Computed values

Crystal	Space group	System	Theory	Remark	Result
In-Ga-O in the amorphous phase (In:Ga at. ratio 1:1)	-	O atom (bonded to 2 In and 1 Ga; 2.78 Å from the defect) at an O vacancy holding two H (charge +2; as one H on metal and a hydroxyl; the missing O was bonded to 2 In and 1 Ga; nearest metals Ga at 1.8 Å, In at 2.3 Å, In at 2.9 Å, In at 3.7 Å and Ga at 3.7 Å)	r²SCAN	such values missed their lab check; a learned potential made the glass	¹⁷O QCC (C_Q) 6.01 MHz; EFG asymmetry parameter η 0.42
α-cristobalite SiO2(101) with 4.9 NH2 per nm²	-	band of the Hf-N stretch of N bonded to two C and Hf (mixed with the rock of CH3 bonded to C; rock of CH3 bonded to N; the higher in wavenumber of 2 such; 2 modes per cell) at the reacting site after the step N-H* + Hf(NEtMe)4 → N-Hf(NEtMe)3* + HNEtMe, 1.6 nm² cell	GGA-PBEsol	such values missed their lab check in r2SCAN+rVV10; one of several forms of this termination; the product may have lower forms	intensity-weighted centroid of the harmonic frequencies 552 cm^-1
HF-mediated Si–O bond scission in the SiO<sub>2</sub> model cluster Si(OH)<sub>3</sub>-OSi(OH)<sub>2</sub>F in water	-	microsolvated by 3 extra waters, 1 mol/L etchant, associative route	LC-ωPBE-D3(BJ)/SMD//B3LYP-D4	this method missed its lab check	Gibbs free energy of activation ΔG‡ at 25 °C for the greatest climb from the reactants or any previously reached minimum 49.5 kJ mol⁻¹; log10 k (Eyring, per bond, k in s⁻¹, 25 °C, 1 M etchant) 4.1
aqueous-phase reaction Si(CH<sub>2</sub>OH)(OH)<sub>2</sub>-OSiH<sub>3</sub> + HF + H<sub>3</sub>O⁺ breaking the Si-O bond (cluster model of a low-k film or silane monolayer)	-	3 extra explicit H2O, [preassociated etchant] = 1 M, associative mechanism	PBE0-D3(BJ)/SMD//B3LYP-D4	this method missed its lab check	free energy of the pre-reaction complex with respect to the isolated reactants at 25 °C 7.8 kJ mol⁻¹; Gibbs free energy of the first transition state (Si-F bond formation and H transfer) relative to the separated reactants at 25 °C 46.8 kJ mol⁻¹; Gibbs free energy of the first intermediate (adduct) relative to the separated reactants at 25 °C 41.9 kJ mol⁻¹; relative Gibbs energy of the adduct INT2 (25 °C, separated reactants as zero) 28.7 kJ mol⁻¹; G(product complex) − G(separated reactants) at 25 °C 5.7 kJ mol⁻¹
reaction AlH(CH3)2* → Al(CH3)2* + H* on Al-terminated θ-CuAl2(001) precovered with 2.2 dmap per nm²	-	1.83 nm² cell, dmap: 1-dimethylamino-2-propoxide	RPBE//rev-vdW-DF2	the layer rearranges into a higher form than its reference, and a lower one may exist; the surface itself rearranges; the top lies below the separated reactants or products	activation energy (E<sub>a</sub>) relative to the adsorbed reactant state 0.48 eV
amorphous In-Ga-Zn-O (In:Ga:Zn = 2:1:2)	-	O atom (bonded to 2 In and 2 Zn at 1.93 to 2.25 Å), pristine, quenched model 6	r2SCAN with semicore states	such values missed their lab check; a learned potential made the glass	¹⁷O QCC (C_Q) 2.06 MHz
monoclinic InGaZnO<sub>4</sub>	P2/m	V<sub>Ga</sub>–Sn<sub>Ga</sub> center, cation-ordered structure, total magnetic moment 1 μB for q = +1 and 2 μB for q = 0, metastable configuration at q = +1	DD-r2SCAN + one-dimensional multiphonon theory with HSE06 coupling	may be a broken-symmetry spin state; one charge is never the lowest (negative U); the spin is unsure; the carrier's state changes on the way, so the curve is extrapolated; from an extrapolated curve; other routes probably dominate; such values missed their lab check badly, and real capture can be far faster	direct multiphonon electron capture cross-section at 300 K, charge state +1 3.9e-20 cm²
a-In<sub>2</sub>O<sub>3</sub> with interstitial H	-	sample-averaged, E<sub>F</sub> = CBM, ½H<sub>2</sub> reference	HISS	a learned potential made the glass; the activation energy is too high, to judge by measurements	ΔE<sub>f</sub>(min) + ΔE<sub>m</sub>(long-range) for charge state +1 0.03 eV
one F atom replacing one O atom in amorphous In-Ga-Zn oxide (In:Ga:Zn atomic ratio 3:1:2)	-	in place of an O atom that was bonded to four In atoms at 2.08, 2.16, 2.20 and 2.28 Å	HSE06 (relaxed in HSE06)	a learned potential made the glass; not checked against measurements; one site in one model	Fermi level, counted upwards from the conduction band minimum, at which the ion takes two electrons and parts into a neutral O vacancy and a distant ion (charge +1) 0.43 eV
the reaction SiH2I2* → SiHI2* + H* on Si-terminated PtSi(011) (axes b < a < c) precovered with 5.1 F per nm²	-	1.58 nm² cell	harmonic transition-state theory on r2SCAN+rVV10//rev-vdW-DF2	the same calculation in rev-vdW-DF2 missed its lab check on clean surfaces' barriers	common logarithm of the rate constant of the back reaction in s⁻¹ per site, at 300 °C and unit coverages 8.1
one bromine atom introduced into the amorphous WN structure	-	in one cell, at the most stable site, with nearby atoms W 2.55, W 2.73, N 2.79, N 2.81, W 2.84, N 2.88 Å away, without zero-point energy	RPBE on rescaled r2SCAN geometries	not checked against measurements; a most stable site has a host atom moved to another place, and a lower one may have been missed; a learned potential made the glass	energy change per atom on dissolving from Br<sub>2</sub> gas into the most stable site 0.56 eV
amorphous In-Ga-Zn oxide (In:Ga:Zn = 2:1:3)	-	O atom (bonded to 1 In and 2 Zn; 3.71 Å from the defect) at interstitial H (charge -1; as H on metal; nearest metals Ga at 1.6 Å, In at 2.1 Å, In at 2.9 Å, Zn at 3.4 Å and Ga at 3.7 Å)	r²SCAN	such values missed their lab check; a learned potential made the glass; usually not the lowest form at this charge; includes a lasting rearrangement of the glass	¹⁷O QCC (C_Q) 5.45 MHz; EFG asymmetry parameter η 0.85
In-Ga-O in the amorphous phase (In:Ga at. ratio 2:1)	-	Ga atom (neighbours O at 1.82, 1.86 and 1.88 Å; H at 1.61 Å; nearest metal Ga at 3.14 Å; 1.61 Å from the defect) at an O vacancy holding one H (charge +1; as H on metal; the missing O was bonded to 2 In and 1 Ga; nearest metals Ga at 1.9 Å, In at 2.3 Å, In at 2.6 Å, In at 3.2 Å and In at 3.4 Å)	r²SCAN	such values missed their lab check; a learned potential made the glass	⁷¹Ga quadrupole coupling constant (C_Q) -15.0 MHz; EFG asymmetry parameter η 0.84
gas-phase dissociative ionization e⁻ + AlMe2(Me-amd) → AlMe2⁺ + Me-amd + 2 e⁻	-	Me-amd: N,N'-dimethylacetamidinato	CCSD(T)//ωB97X-D3(BJ)	not checked against measurements	thermodynamic threshold (T = 0 K) 11.37 eV
amorphous In-Ga-Zn oxide (In:Ga:Zn = 3:1:1)	-	O atom (bonded to 3 In; 2.11 Å from the defect) at interstitial H (charge +1; as a hydroxyl; nearest metals Zn at 2.4 Å, In at 2.6 Å, In at 2.7 Å, In at 2.8 Å and In at 3.4 Å)	HSE06 on r2SCAN geometries	such values missed their lab check; a learned potential made the glass	¹⁷O QCC (C_Q) 3.49 MHz
cubic GaP	F-43m	(111) slab, 18.9 Å thick slab, stepped cut, 7.71 × 7.71 Å surface cell, γ = 60°, Ga atom 2.01 Å below the topmost atom on one of the two faces	r²SCAN	may depend on the slab's thickness	partial charge from Bader analysis 0.86 e; closest Ga-P contact 2.334 Å